Formula & Symmetry & System & Method & Remark & Result \\
\hline
clean W(110) surface & - & intact adsorbed Mo(CO)6, coverage 0.88 per nm² & r²SCAN on r²SCAN+rVV10 geometries & at best metastable, as a reacted form is lower & work function after adsorption 4.89 eV \\
wz-AlN with a cation-site In concentration of 16.7% & - & (0001) film at -3% biaxial strain, one quasi-random Al40In8N48 cell & DFT-PBEsol & not checked against measurements & piezoelectrically stiffened longitudinal sound velocity along the c axis 9.89 km s⁻¹ \\
O substituting for one Al atom at a depth of 4.7 Å in Al(111) & - & O relaxes off the site & rev-vdW-DF2 & this method missed its lab check on pure metals & substitutional formation energy E$_f$ (μ_O from gaseous H$_2$O minus H$_2$, μ_Al from bulk solid Al) -0.76 eV \\
a free-standing (101) film of 5 cation layers cut from rutile (P42/mnm) GeO2 & - & bare & LDA on r²SCAN+rVV10 geometries & not checked against measurements & surface energy γ (mean of both faces) 1.9 J m-2; energy with the rutile-structured bulk (P42/mnm) taken as zero 562.5 meV per cation; absolute difference in E$_{vac}$ between the top and bottom surfaces 0.00 eV \\
amorphous InGaZnO4 of low density (4.75 g/cm³) & - & O atom (bonded to 3 In and 1 Zn at 1.94 to 2.28 Å), defect-free, quenched sample 1 & r²SCAN with semicore states & such values missed their lab check; a learned potential made the glass & C_Q(¹⁷O) 3.27 MHz \\
adsorbed XeF$_2$ on the clean p(2×2)-reconstructed Si$_{0.5}$Ge$_{0.5}$(100) surface with buckled dimers & - & coverage 0.82 per nm², reacted: split into Xe (unbound) and 2 × F (on Si), 2 Xe-F bonds opened & ωB97M-V//r²SCAN+rVV10 & the same calculation in r2SCAN+rVV10 missed its lab check; one random arrangement of the alloy & energy change on reactive adsorption of the gas-phase molecule (negative if exothermic) -8.52 eV \\
hydrogenated amorphous silicon nitride (SiN:H) with 20% H (modelled as Si44N62H26) & - & one CH4 molecule, at one cell's lowest site, centred 2.1 Å from the nearest atom of the undisturbed glass, closest contact H to H 1.76 Å & r²SCAN on r²SCAN+rVV10 geometries & not checked against measurements; the glass is a bond-switching model & insertion energy (from the gas phase, negative when bound) 0.62 eV \\
the gas-phase ion-pair formation e⁻ + Sn(OH)2 → Sn(OH)⁺ + OH⁻ + e⁻ & - & - & CCSD(T)//ωB97X-D3(BJ) & not checked against measurements & reaction threshold energy from thermochemistry at 0 K 9.08 eV \\
gas-phase dissociative ionization e⁻ + GeHEt → GeEt + H⁺ + 2 e⁻ & - & - & ωB97M-V//ωB97X-D3(BJ) & not checked against measurements & reaction threshold energy from thermochemistry at 0 K 16.35 eV \\
one yttrium atom on an unsupported, defect-free hexagonal bilayer of SiO$_2$ & - & - & HSE06+rVV10 on r²SCAN+rVV10 geometries & not checked against measurements; the path didn't fully converge & permeation barrier across the sheet, referenced to the lowest-energy site 2.27 eV \\
surface reaction AlH(CH$_3$)$_2$_ads → Al(CH$_3$)$_2$_ads + H_ads on RhAl(110), Al/Rh termination & - & - & r²SCAN+rVV10//rev-vdW-DF2 & the same calculation in rev-vdW-DF2 missed its lab check; a bond is so stretched that an adsorbate may be little more than its pieces & activation barrier relative to the adsorbed reactant 0.05 eV \\
C$_2$H$_6$ adsorbed on H-terminated Si(100)-(2×1) with one H per dimer atom & - & coverage 0.85 per nm², intact & RPBE-D3//r²SCAN+rVV10 & not checked against measurements & E$_{ads}$ (negative for stable adsorption) -0.19 eV \\
MoO$_2$(NH$_3$)Cl* dissociation to MoO$_2$(NH$_3$)* and Cl* on the Mo/N termination of β-Mo$_2$N(001) & - & - & rev-vdW-DF2 & this method puts whole depositions too far uphill & energy of reaction with all species adsorbed separately -0.29 eV \\
La-doped t-ZrO$_2$ (P42/nmc) with 6.25% cation substitution, 1.56% charge-compensating and 3.12% uncompensated O vacancies per O site & - & stress-free, one quasi-random Zr30La2O61 cell & DFT-PBEsol & the same calculation in r2SCAN+rVV10 missed its lab check & mean static relative permittivity at constant strain 50.1; lowest principal clamped static permittivity ε^S 23.0; middle eigenvalue of the static dielectric tensor at fixed strain 50.7; largest principal static relative permittivity ε^S 76.6 \\
Si–Ge bond cleavage in SiH(GeH$_3$)(OH)-GeH$_3$ (a cluster model of SiGe) by OH⁻ in aqueous solution & - & 3 further explicit waters, etchant at 1 mol/L, associative path & ωB97M-V/SMD//B3LYP-D4 & this method missed its lab check; ωB97M-V's barriers for Ge and SiGe are far above those from measured etch rates & Gibbs energy of activation at 25 °C taken as the largest increase from the reactants or any preceding minimum 51.8 kJ/mol; base-10 logarithm of the per-bond Eyring rate in s⁻¹ at 25 °C and an etchant concentration of 1 mol L⁻¹ 3.7; log10 of the bimolecular Eyring rate constant per bond (L mol⁻¹ s⁻¹, 25 °C, dilute limit) 6.3 \\
bulk MgO & Fm-3m & etch reaction MgO(s) + 2 HCl(g) + NH3(g) → MgCl2(NH3)(g) + H2O(g) & rev-vdW-DF2//r²SCAN+rVV10 & only r2SCAN+rVV10 has a lab check's verdict & overall reaction energy per atom removed 0.10 eV \\
Σ3 (111)[1-10] symmetric tilt grain boundary in diamond-cubic C & - & - & DFT-HSE06 & not checked against measurements & separation energy 10.58 J m-2 \\
clean Mo(110) surface & - & reaction Mo(PhEt)2 → C16H19Mo* + H* (by C-H scission; Mo(PhEt)2 = bis(ethylbenzene)molybdenum) at a full inhibitor layer of butanal (bound by butanal → C4H7O* + ½ H2; 5.9 per nm²), less one molecule per cell,, 1.54 nm² cell, gas at 10 Pa & transition-state theory on rev-vdW-DF2//r²SCAN+rVV10 & not checked against measurements; assumes that the H is carried off; with estimated vibrations & log10 of the net rate per site in s⁻¹ at 150 °C, for this reaction in the absence of competing ones -16.3; log10 of the net rate per site in s⁻¹ at 250 °C, for this reaction in the absence of competing ones -13.6; log10 of the net rate per site in s⁻¹ at 350 °C, for this reaction in the absence of competing ones -11.8 \\
single chlorine atom on a pristine suspended single-layer 1H-WS$_2$ membrane & - & at the transition state for passing through & r²SCAN+rVV10 & - & distance from the centre plane of the sheet 0.00 Å; partial charge on Cl (Bader) -0.57 e; magnetic moment in the PAW sphere of Cl 0.02 μB; closest Cl···W contact distance between guest and sheet 2.19 Å; largest shift in position of a sheet atom 0.36 Å; sheet distortion energy ΔE$_{dist}$ 4.92 eV \\
body-centered cubic Ta & - & tantalum vacancy diffusion, path: a nearest-neighbour hop & RPBE & - & migration energy ΔE$_m$ 0.71 eV \\
insertion channel of the gas-phase SiCl$_2$ + ScCl$_3$ reaction leading to Sc(SiCl$_3$)Cl$_2$ & - & - & collision-limit rate theory on PBE0-D3(BJ)//ωB97X-D3(BJ) & the same calculation in ωB97M-V missed its lab check on rates; no saddle was found, and the real rate may be far lower; may be far slower at low pressure & upper bound on log10(k$_∞$/cm³ molecule⁻¹ s⁻¹) at 100 °C -9.5; upper bound on log10(k$_∞$/cm³ molecule⁻¹ s⁻¹) at 200 °C -9.5; upper bound on log10(k$_∞$/cm³ molecule⁻¹ s⁻¹) at 300 °C -9.5; upper bound on log10(k$_∞$/cm³ molecule⁻¹ s⁻¹) at 400 °C -9.4 \\
H loss from cyclic C(CH$_2$CH$_3$)(SiH)CHCHCHCH* to cyclic C(CH$_2$CH$_3$)(Si)CHCHCHCH* and adsorbed H on Si-terminated CoSi$_2$(111) & - & - & harmonic transition-state theory on RPBE//rev-vdW-DF2 & - & base-10 logarithm of the forward reaction rate constant in s⁻¹ at 200 °C 4.5; base-10 logarithm of the forward reaction rate constant in s⁻¹ at 300 °C 6.0; base-10 logarithm of the forward reaction rate constant in s⁻¹ at 400 °C 7.0; log₁₀(k_−1/s⁻¹), reverse step, per site with θ = 1 for each reacting adsorbate, T = 300 °C 1.9 \\
bare α-Al2O3(0001) & - & surface Al atom (bonded to 3 O, and to Cl of the adsorbate; 0.2 Å above the adsorbate-free surface's top heavy atom) beside intact adsorbed Cl2, coverage 0.73 per nm² & HSE06 ΔSCF on r²SCAN+rVV10 geometries & its lab check passed, but had no case like this; at best metastable, as a reacted form is lower & Al 2p3/2 chemical shift referenced to the substrate's own Al 2p3/2 line 0.31 eV \\
wurtzite-phase Al$_{0.67}$Sc$_{0.33}$N(0001) layer between two tungsten (110) contacts held at the same potential & - & 6 cation planes thick, ordered alloy with zigzag chains of the rarer cation, bcc W strained to fit the film, abrupt single-domain model & r²SCAN+rVV10 & the same calculation in HSE06 missed its lab check; the film is so thin that its interfaces distort its middle & n-type SBH (polarization away from the interface) 0.89 eV; electron barrier Φ$_e$ at the interface with positive bound polarization charge 1.51 eV; p-type SBH (polarization away from the interface) 2.42 eV; Φ$_p$ (P pointing toward the interface) 1.81 eV \\